DFT results

1. interstitial H in non-crystalline Ga-Zn oxide of metal ratio Ga:Zn = 5:1, average of all samples: DD-PBE0 (remark: a learned potential made the glass; the activation energy is too high, to judge by measurements) percolation threshold energy for long-range hopping above the most stable site, charge state +1 1.44 eV
2. V_O defect in amorphous InGaZnO₄ with a low density of 5.53 g/cm³, independent structural model 2 with 168 atoms: HSE06 (relaxed in HSE06) (remark: a learned potential made the glass; not checked against measurements) percolation threshold energy for long-range hopping above the most stable site, charge state +2 1.66 eV
3. oxygen vacancy in amorphous indium–zinc oxide (In:Zn atomic ratio 1:3), independent structural model 7 with 153 atoms: HSE (remark: a learned potential made the glass; not checked against measurements; corrected for the glass's own relaxation) percolation threshold energy for long-range hopping above the most stable site, charge state +2 1.28 eV
4. oxygen vacancy (V_O) in amorphous indium gallium zinc oxide with In:Ga:Zn = 4:2:3, independent structural model 3 with 168 atoms: r²SCAN (remark: a learned potential made the glass; not checked against measurements; corrected for the glass's own relaxation) percolation threshold energy for long-range hopping above the most stable site, charge state +2 1.52 eV
5. H at an interstitial site in amorphous In-Ga-Zn oxide (In:Ga:Zn = 3:1:1 at. ratio), independent structural model 8 with 168 atoms: HSE (remark: a learned potential made the glass; the activation energy is too high, to judge by measurements) percolation threshold energy for long-range hopping above the most stable site, charge state +1 1.58 eV
6. oxygen vacancy in amorphous indium–gallium oxide (In:Ga atomic ratio 1:2), average of all samples: HISS (remark: a learned potential made the glass; not checked against measurements) percolation threshold energy for long-range hopping above the most stable site, charge state +2 1.78 eV
7. oxygen vacancy (V_O) in amorphous indium gallium zinc oxide with In:Ga:Zn = 1:4:1, independent structural model 2 with 174 atoms: HSE06 (relaxed in HSE06) (remark: a learned potential made the glass; not checked against measurements) percolation threshold energy for long-range hopping above the most stable site, charge state +2 1.27 eV
8. interstitial H in non-crystalline In-Zn oxide of metal ratio In:Zn = 5:1, independent structural model 7 with 174 atoms: DD-PBE0 (remark: a learned potential made the glass; the activation energy is too high, to judge by measurements) percolation threshold energy for long-range hopping above the most stable site, charge state +1 1.34 eV